Simulation summary

SrAu3Sn (#107) by r2SCAN => calculated band gap with spin-orbit coupling 0.00 eV
CrNi6Rh (#187) by r2SCAN => reflectance (450 nm) 59 %, reflectance (550 nm) 66 %, reflectance (633 nm) 68 %, reflectance (650 nm) 67 %
Cd3(PO4)2 (P21/c) by r2SCAN => formation energy -2.0 eV per atom
LaRh4O8 (C2/m) by r2SCAN => nearest neighbours (Rh–O) 1.99 Å, nearest neighbours (La–O) 2.48 Å
La2NiIr3P4 (P-4m2) by r2SCAN => site moments (Ni) 0.63 μB
AgAl2 (#156) by r2SCAN => absorption of a small sphere in water (400 to 700 nm) 7.5 μm²/μm³, absorption of a small sphere in water (700 to 1350 nm) 1.6 μm²/μm³
Mg2CrWO6 (#1) by r²SCAN+U => elastic constant (C24) 0.6 GPa, elastic constant (C25) 1.9 GPa, elastic constant (C26) -8.0 GPa, elastic constant (C34) -1.2 GPa, elastic constant (C35) 3.2 GPa, elastic constant (C36) -0.7 GPa
NaTlV2Cl8 (R-3) by r²SCAN+U+rVV10 => sizes of spin moments (with spin-orbit coupling, V) 1.65 μB, net spin moment (with spin-orbit coupling) 4.00 μB per formula unit